First-principles data

| Compound | Symmetry | System | Functional | Remark | Result |
|---|---|---|---|---|---|
| W5Ti3 | Pm | - | DFT-PBEsol | - | Debye temperature from elastic constants 298.5 K |
| MgZn2O3 | I4/mmm | -1.6% biaxial strain in the (001) plane | PET-MAD-S 1.6 (machine-learned potential) | - | directionally averaged lattice thermal conductivity κL at 300 K 14.43 W/m-K; κ_lat ⊥ c at 300 K 16.52 W/m-K; direction-averaged lattice contribution to the thermal conductivity at 300 K with every element isotopically pure 14.78 W/m-K |
| Nb2Ru | P-3m1 | at 2 GPa | r2SCAN+D3(BJ) | - | mean atomic volume 16 Å³/atom |
| Sn₃S₄Se₂ | P3m1, #156 | - | MS-PBEl | - | conduction-band effective mass 0.42 m_e |
| Ba₂TiSnO₆ (barium titanium tin oxide) | Fm-3m, #225 | - | mBEEF | - | ΔEf -2.9 eV/atom |
| Ni₂Ru₃ intermetallic | R-3m, #166 | in the unit cell of Ni₂Cu₃ | PBEsol+DMFT | - | maximum dynamically screened moment of a d shell in the paramagnetic state 0.151 Bohr magnetons; maximum short-time (τ = 0) d-shell moment 1.548 Bohr magnetons; quasiparticle mass enhancement 1.316 |
| Hf₂Zr₃Cu intermetallic | P4/mmm, #123 | - | DFT-PBEsol | - | softest optical mode frequency at q = 0 (negative if unstable) 53.96 cm^-1; 300 K lattice-scattering resistivity in the basal plane 47.84 uOhm cm; c-axis electron-phonon resistivity at 300 K 89.76 uOhm cm; e-ph coupling constant 0.830; 300 K electron mean free path 2.292 nm |
| BeZn₃SeTeS₂ | Pmm2, #25 | - | hybrid DFT (HSE06) | - | conduction-band effective mass 0.24 m_e |
| MgZr₃N (magnesium zirconium nitride) | Pm-3m, #221 | - | DFT-PBEsol | - | ΔEf -0.8 eV/atom |
| Ga₄AlPAs₄ | R3m, #160 | (0001) in-plane biaxial strain of -1.5% | HSEsol | - | calculated Eg^dir 1.626 eV |
| Y₂AsTe | R-3m, #166 | - | DFT-PBEsol | - | ΔEf -1.6 eV/atom |
| Li₃YSc₂S₃Te₃ | P31m, #157 | (10-10) in-plane biaxial strain of +0.8% | hybrid DFT (HSE06) | - | calculated band-gap energy 2.0 eV |
| In2SiS | R-3m | - | DFT (LDA) | without LO-TO splitting | ω_max(Γ) 247 cm^-1 |
| Na2In2OSe3 | C2 | - | HISS | - | Debye temperature from elastic constants 184.7 K |
| BaYZn₂Ge₂ (barium yttrium zinc germanide) | P-3m1, #164 | - | rSCAN | doubtful: it includes the strain energy of another functional's geometry | ΔEf -0.6 eV/atom |
| Ca₃Sc₂O₆ (calcium scandium oxide) | I4/mmm, #139 | - | DFT (r2SCAN) | - | softest optical mode frequency at q = 0 (negative if unstable) -103.5 cm^-1; one-third of the trace of the high-frequency dielectric tensor 3.784; directionally averaged long-wavelength refractive index 1.945; optical birefringence (extraordinary minus ordinary) -0.005 |
| Cs2Cd2SSe2 | C2/m | +2% biaxial strain in the (100) plane | RS-DDH | - | calculated band-gap energy 2.9 eV |
| EuPtSn₂Si (europium platinum tin silicide) | I4mm, #107 | - | DFT-PBEsol | - | softest optical mode frequency at q = 0 (negative if unstable) 64.60 cm^-1 |
| InGaAl2N4 | I-42m | -1.2% biaxial strain in the (001) plane | hybrid DFT (HSE06) | - | calculated Eg^dir 3.174 eV |
| YLuSi₂O₇ | C2, #5 | - | r2SCAN+D3(BJ)-ATM | - | one-third of the trace of the high-frequency dielectric tensor 3.086; directionally averaged long-wavelength refractive index 1.757 |
| ZnCrF6 | R-3 | - | PBEsol+SOC | - | max. atomic spin moment ms 1.898 Bohr magnetons; maximum magnitude of the site-projected orbital moment 0.145 Bohr magnetons |
| Ba2LaRuO6 | R-3 | - | hybrid DFT (HSE06) | not the ground state | lattice constant a 6.061 Å; cell parameter along the c axis 14.64 Å; mass density 6.532 g/cm3; mean nearest-neighbour (NN) spacing 2.153 Å; minimum first-shell distance around La 2.353 Å; first-shell La bond distance (max.) 2.353 Å |
| Tl₂SnMg₂Te₄ (thallium tin magnesium telluride) | C2/m, #12 | - | DFT-PBEsol | - | bulk elastic modulus 25 GPa |
| Bi2S2Se | R-3m | - | PET-OMat-S+D3(BJ) (machine-learned potential) | without LO-TO splitting | ω_max(Γ) 258 cm^-1 |
| SrHfNb₂O₈ (strontium hafnium niobium oxide) | C2/m, #12 | - | hybrid DFT (HSE06) | - | mass density 4.727 g/cm3; mean nearest-neighbour (NN) spacing 1.902 Å; lattice constant a 9.221 Å; b 6.026 Å; cell parameter along the c axis 7.333 Å; angle between the a and c axes of the conventional cell 91.09 deg |
| Li₂PbGeS₄ | I-42m, #121 | in the unit cell of Li₂PbGeSe₄ | DFT (r2SCAN) | - | mean nearest-neighbour (NN) spacing 2.468 Å; average nearest-neighbor distance at the 3-coordinate S site 2.485 Å |
| Sr₂H₂O₂ClBr | P3m1, #156 | - | DFT-PBEsol | - | harmonic mean of the directional hole effective masses 1.321 m_e; G_VRH 15.49 GPa; E_VRH 40.95 GPa; C11 68.00 GPa; C12 31.41 GPa |
| Ba2ZrNbO6 | Fm-3m | - | DFT-PBEsol | - | near-Fermi-level density of states (DOS, window half-width ≈ 0.2 eV) 0.206 states/eV per atom; G_VRH 92.54 GPa; E_VRH 235.9 GPa; C11 338.7 GPa; C12 92.06 GPa; C44 76.25 GPa |
| Lu₁₀CuAu intermetallic | I4/mmm, #139 | under uniaxial strain of +2.4% in the [001] direction, other dimensions fixed | DFT-PBEsol | without LO-TO splitting | ω_max(Γ) 117 cm^-1 |
| La₅Au intermetallic | P4/mmm, #123 | - | r2SCAN+rVV10+SOC | - | calculated band-gap energy 0.0 eV |
| Hf3AgGa2 | P4/mmm | - | DFT (r2SCAN) | - | ΔEf -0.3 eV/atom |
| Sn3HgSeTe3 | Amm2 | - | mBEEF | - | ΔEf -0.2 eV/atom |